Calculated properties

Formula  Case  Theory  Remark  Result
full-Heusler LuPd2Sn  at the r2SCAN equilibrium geometry  HSE06  -  average Fermi velocity 7.81 ×10⁵ m/s
bare molybdenum(110)  reaction Mo(NtBu)2(NMe2)2 → Mo(NtBu)2(NMe2)* + NMe2* (Mo(NtBu)2(NMe2)2 = bis(tert-butylimido)bis(dimethylamido)molybdenum) at a full inhibitor layer of butanal (bound by butanal → C4H7O* + ½ H2; 5.9 per nm²), less one molecule per cell,, surface cell area 1.54 nm², p = 10 Pa  transition-state theory on optB88-vdW//r2SCAN+rVV10  not checked against measurements; a structure isn't fully relaxed; from a constrained structure, not a true saddle; with estimated vibrations  Arrhenius activation energy at 250 °C, relative to the adsorbed state 4.95 eV; log10[k(250 °C)/s⁻¹] for the adsorbed precursor state reacting -39.2; log10 of the reaction probability per surface collision at 250 °C -50.2
dissociative electron attachment to gas-phase BClBr yielding BBr⁻ + Cl  -  PBE0-D3(BJ)//ωB97X-D3(BJ)  not checked against measurements  thermodynamic threshold (T = 0 K) 3.48 eV
single gas-phase pair of neutral Ir and Pb atoms  lowest-lying state found, classical elastic scattering, repulsive part of the interaction, vs. relative kinetic energy  scalar-relativistic PBE0  not checked against measurements  elastic momentum-transfer cross section Qm at 100 eV 6.03 Å²; elastic momentum-transfer cross section Qm at 300 eV 4.03 Å²; elastic momentum-transfer cross section Qm at 1000 eV 2.37 Å²; elastic momentum-transfer cross section Qm at 3000 eV 1.38 Å²
polar orthorhombic (Pca21) ZrO2 with Lu on 18.8% of the cation sites and compensating vacancies on 4.69% of the O sites  stress-free, one quasi-random Zr26Lu6O61 cell, single domain, axis 1 the long one and 3 along the polarization as counted from fluorite  HSE06  not checked against measurements; the polar phase is strongly distorted  piezo coefficient d31 2.5 pm/V; piezo coefficient d32 -3.4 pm/V; piezo coefficient d15 2.5 pm/V; piezo coefficient d24 8.2 pm/V
interstitial O in amorphous InGaZnO4 (cooled at 270 K/ps)  at a site where it rests at charge 0 as a peroxide ion, with O bonded to In at 2.17 Å, In at 2.23 Å, In at 2.24 Å, and O bonded to Ga at 1.90 Å, In at 2.25 Å, Fermi level at the conduction band minimum, against ½O2  HISS  a learned potential made the glass; not checked against measurements, and a related check on crystals missed; a single hole may be bound too weakly; one site in one model; a lower form of another sort isn't counted  energy required to form the defect in charge state -1 -0.29 eV
gaseous SnMe2(SiMe3)  name: dimethyl(trimethylsilyl)tin  ωB97M-V//ωB97X-D3(BJ)  not checked against measurements  adiabatic electron affinity 1.63 eV
interstitial H near the interface of Si0.5Ge0.5 on Si(001) with the Si0.5Ge0.5 coherently strained  depth 4.2 Å in Si0.5Ge0.5 (interface 1), 2-fold Si coordination for q = +1, 1-fold for q = -1  TASK  one site in one model; the same calculation in HSE06 missed its lab check  Fermi level position above the Si0.5Ge0.5 VBM where the stable charge state changes between +1 and -1 0.14 eV
the aqueous equilibrium [Pb(NH3)2(H2O)2]²⁺ + NH3 ⇌ [Pb(NH3)3(H2O)2]²⁺  -  PBE0-D3(BJ)/SMD//B3LYP-D4 with 12 explicit outer waters  the same calculation in ωB97M-V/SMD missed its lab check; the method's mean absolute error on like measurements is 2.2 log units  log₁₀ K_bind (25 °C) 2.5
hydroxylated monoclinic ZrO2(-111) with 4.5 bridging OH nm⁻²  reaction RuCp2 → Ru(C5H5)* + C5H5* (RuCp2 = bis(cyclopentadienyl)ruthenium), 1.33 nm² supercell  HSE06-D3(BJ)//r2SCAN+rVV10  not checked against measurements  ΔE, separated reactants → adsorbed products, annealed surface 0.21 eV
the gas-phase reaction SiMe3(NC4H8) + HF → SiMe2F(NC4H8) + CH4  NC4H8: pyrrolidino  ωB97M-V//PBE0-D3(BJ)  -  ΔH(298 K) of reaction -162.4 kJ/mol; Gibbs free energy change of the reaction at 298 K and 1 bar -161 kJ/mol; Gibbs free energy change of the reaction at 500 K and 1 bar -160 kJ/mol; Gibbs free energy change of the reaction at 700 K and 1 bar -157 kJ/mol
bare ruthenium(0001)  tetrakis(dimethylamido)hafnium adsorbed on a full inhibitor layer of iodoethane (bound by EtI → C2H4* + I* + ½ H2; 2.5 per nm²), less one molecule per cell,, 1.57 nm² supercell  transition-state theory on r2SCAN+rVV10  not checked against measurements; the inhibitors move aside, over an unknown barrier; with estimated vibrations  Arrhenius desorption activation energy of the intact molecule at 250 °C 1.36 eV; log10 of the prefactor of molecular desorption in s⁻¹ at 250 °C 23.6; log10 k_des (k_des in s⁻¹) for desorption of the intact molecule at 150 °C 7.3; log10 k_des (k_des in s⁻¹) for desorption of the intact molecule at 250 °C 10.4; log10 k_des (k_des in s⁻¹) for desorption of the intact molecule at 350 °C 12.5
removal of one fluorine atom from an isolated BF2Cl molecule to leave BFCl  -  ωB97M-V//ωB97X-D3(BJ)  not checked against measurements  bond strength (BDE, 0 K) 7.28 eV
aqueous Si(OH)3-OSiH3 + H3PO4 reaction (Si–O cleavage, SiO2 cluster model)  with 3 extra explicit water molecules and 1 M etchant, via an associative route  ωB97M-V/C-PCM//B3LYP-D4  this method missed its lab check  free energy of the pre-reaction complex with respect to the isolated reactants at 25 °C 28.7 kJ/mol; ΔG‡(TS1) vs. separated reactants (Si–O formation, 25 °C) 39.6 kJ/mol; free energy of intermediate 1 (adduct) at 25 °C with respect to the separated reactants 36.4 kJ/mol; second-intermediate free energy referenced to the free reactants (adduct, 25 °C) 70.9 kJ/mol; Gibbs free energy of the product complex relative to the separated reactants at 25 °C 27.3 kJ/mol
Zr/ZrSi2(021) adatom layer (Si-terminated substrate, axes c < a < b)  surface cell area 0.92 nm²  rev-vdW-DF2  lies above a mixture of thinner and denser layers in rev-vdW-DF2  work function Φ at 3.3 nm⁻² 3.46 eV; mean Bader partial charge summed over each adsorbate, at 3.3 adsorbates per square nanometer 0.89 e; work function Φ at 5.5 nm⁻² 3.38 eV; mean Bader partial charge summed over each adsorbate, at 5.5 adsorbates per square nanometer 0.66 e; work function Φ at 6.6 nm⁻² 3.53 eV; mean Bader partial charge summed over each adsorbate, at 6.6 adsorbates per square nanometer 0.62 e
anatase phase of TiO2  pseudomorphic (100) layer, equibiaxial strain 0%, crystal symmetry I41/amd  LDA  not checked against measurements  deformation energy vs. the unstressed lattice 0.0 meV per formula unit; average in-plane normal stress (positive in tension) 0.0 GPa